Computed values

formula & symmetry & case & theory & remark & result & experiment \\
\hline
gas-phase protolysis Ru(CH3)Cp(CO)2 + CH3OH → Ru(CH3O)(CH3)(CO)2 + CpH & - & - & ωB97X-D3(BJ) & - & ΔS$_{r}$(T = 298 K, P = 1 bar) 27.5 J/(mol K); ZPE contribution to the enthalpy of reaction -4.0 kJ mol⁻¹ & - \\
α-Al2O3 & R-3c & Tc on Al's site, net spin 3 μB at charge +1 and 2 μB at charge 0 & r2SCAN + one-dimensional multiphonon theory with HSE06 coupling & other routes probably dominate; such values missed their lab check badly, and real capture can be far faster & hole capture cross-section σ$_{p}$ at room temperature via direct multiphonon emission, defect charge q = 0 before capture 1.4e-24 cm² & - \\
hydrogen-terminated silicon (110) surface (one H per topmost atom) after uptake of 0.8 HCl per square nanometer & - & recoil ejection of H from the surface, primary knock-on atom H in the topmost position, 1 H–Si bond to the slab, directed along the normal toward vacuum, 1.25 nm² cell, 0 K & r2SCAN & - & interatomic distance in the H–Si bond to the surface before momentum transfer 1.49 Å; net atomic charge from Bader analysis of the H atom about to be kicked -0.61 e & - \\
C on O's site near the interface of amorphous HfO2 on amorphous InGaZnO4 & - & 1.0 Å into the amorphous InGaZnO4 from interface 2 & HISS & one site in one model; one charge is only metastable; includes a wider rearrangement of the stack; the same calculation in HSE06 missed its lab check & +4/+3 trap level above the valence band edge of amorphous InGaZnO$_{4}$ 5.16 eV & - \\
hydroxylated rutile SnO$_{2}$ (110) surface with terminal and bridging OH densities of 4.7 and 4.7 nm⁻² respectively & - & reaction O-H* + GaCl3 → O-GaCl2* + HCl (first ligand exchange), surface cell area 1.29 nm² & transition-state theory on rev-vdW-DF2//r2SCAN+rVV10 & r2SCAN+rVV10 missed its lab check on barriers; a lower path may exist; sensitive to the slab's thickness; the products lie above the transition state & common logarithm of the barrier-crossing frequency per free site, in s⁻¹, from the gas at 1 Torr and 400 °C 3.8 & - \\
RuCp2 adsorbed on diamond(111), with one H on each top C atom & - & adsorbed without dissociation, 1.14/nm² & HSE06-D3//r2SCAN+rVV10 & not checked against measurements & adsorption energy (negative if bound) -0.52 eV & - \\
interstitial O near the interface of Al2O3 on Ga-terminated GaAs(001) & - & 1.4 Å into the amorphous Al2O3 from interface 2, the lower cation-terminated (001) face of GaAs against Al2O3, bonded to 1 Al + 1 O at charge 0, bonded to 1 Al + 1 Ga at charge -2 & HSE06 & one site in one model; one charge is only metastable; this method missed its lab check; includes rebonding & ΔQ = (Σ m$_{i}$ ΔR_i²)^½ between charge states 0 and -2 12.7 amu^½ Å & - \\
hydroxylated MgO(111) surface with 13.1 bridging OH groups per nm² & - & C atom (bonded to 3 H and C; one of 2 alike) of intact adsorbed ZnEt2, adsorbate coverage of 1.09 per nm² & PBEsol ΔSCF on r2SCAN+rVV10 geometries & not checked against measurements & C 1s CLS referenced to C bonded to 3 H and C in the free ZnEt2 molecule -2.46 eV & - \\
BaF$_{2}$(111) surface & - & reaction Ba* + 2 F* + H2(g) → Ba vacancy + BaHF(g) + HF(g) at a top Ba atom (originally bonded to 7 F), surface unit cell of 1.48 nm² & rev-vdW-DF2//r2SCAN+rVV10 & r2SCAN+rVV10 missed its lab check on which materials etch & energy change of the overall reaction per etched atom 7.86 eV & - \\
B1 lead(II) sulfide & - & $\mathrm{Ni_{i}}$ & G₀W₀@r2SCAN + r2SCAN+rVV10 relaxation energies & a lower state may be missing; spin-orbit coupling matters here, and is left out; less sure for a partly filled d or f shell; not converged with the cell's size; not checked against measurements & (0/1+) donor level above the valence band 0.58 eV & PbS (Fm-3m): defect level below the conduction band = 0.03 eV (for Ni, donor, interstitial, Hall effect) \\
extra O atom at an interstitial site near the amorphous Al$_{2}$O$_{3}$/amorphous InGaZn$_{4}$O$_{7}$ interface & - & 0.3 Å into the amorphous Al2O3 from interface 2, bonded to 3 Al at charge 0, bonded to 3 Al at charge -2, Fermi level at the VBM of amorphous InGaZn4O7, against O2 molecules & HSE06 & one site in one model; the defect moves or rebonds away from this site; not checked against measurements & formation energy, charge state 0 0.67 eV & - \\
IGZO & - & knocked-on oxygen atom, layered, ordered Ga/Zn sites, lattice constants b < a < c, 3 In + 1 Zn neighbours, 182 atoms, T = 0 K, PKA direction ≈3° from [100], 60° from the nearest bond direction, impact parameter 0.9 Å on the In atom 3.9 Å along the path, single run with E$_{PKA}$ = 14.3 eV & r2SCAN molecular dynamics & - & final distance of the primary recoil atom from its original lattice site 4.0 Å & - \\
germanium & - & $\mathrm{B_{Ge}}$–$\mathrm{F_{i}}$ complex, at the measured lattice, charge 0, Cs symmetry, local vibrational mode: the 2nd highest of 4, an asymmetric Ge-B-Ge stretch & r2SCAN & - & isotopic shift Δν in the harmonic approximation (¹⁰B relative to ¹¹B at the B atom of the defect) 26.1 cm^-1 & - \\
θ-TaN(0001) capped by a complete NH layer in place of the next N plane & - & reaction N-Ta(NMe2)4* + H → N-Ta(NMe2)3(NMeCH2)* + H2 (hydrogen abstraction by a radical; following N-H* + Ta(NMe2)5 → N-Ta(NMe2)4* + HNMe2; the grafted Ta is bonded to one N of the surface), surface cell area 0.89 nm² & RPBE//r2SCAN+rVV10 & not checked against measurements; its electronic state is in doubt & precursor-state adsorption energy before reaction (negative = bound) 0.05 eV; energy change on going from the separated reactants to the separated products -1.03 eV; reaction energy from separated reactants to adsorbed products, before desorption -1.00 eV; desorption energy of the gaseous product -0.03 eV & - \\
amorphous indium-gallium oxide (1:1 In:Ga) & - & Ga atom (bonded to 4 O; 2.82 Å from the defect) at interstitial H (charge +1; as a hydroxyl; nearest metals In at 2.5 Å, In at 2.6 Å, In at 2.7 Å, Ga at 2.8 Å and Ga at 2.8 Å) & HSE06 on r2SCAN geometries & such values missed their lab check; a learned potential made the glass; includes a lasting rearrangement of the glass & ⁷¹Ga QCC (C_Q) 16.2 MHz & - \\
amorphous In-Zn oxide (In:Zn = 2:1) & - & O atom (bonded to 2 In and 1 Zn; 2.87 Å from the defect) at an O vacancy holding two H (charge +2; as one H on metal and a hydroxyl; the missing O was bonded to 4 In; nearest metals In at 1.9 Å, In at 2.4 Å, In at 2.5 Å, In at 2.9 Å and Zn at 3.5 Å) & HSE06 on r2SCAN geometries & such values missed their lab check; a learned potential made the glass & NQCC C_Q for ¹⁷O 5.48 MHz & - \\